Crystal	Symmetry	System	Method	Mean distance to the closest neighbouring atom [Å]	Distance between the top and bottom atomic planes of the slab [Å]	Smallest interatomic separation [Å]
Y2CN2O2	P-3m1	(11-20) facet, 3.7 Å film	HSE06	1.723	1.983	1.225
holmium vanadate	I41/amd	(100) facet, 3.6 Å film	PBEsol	1.799	2.520	1.691
brannerite (UTi2O6)	-	(010) facet, 7.5 Å film	PBEsol	1.889	5.869	1.783
TiNi3Zn2	P-3m1	(10-10) facet, 3.5 Å film	r2SCAN	2.299	2.710	2.149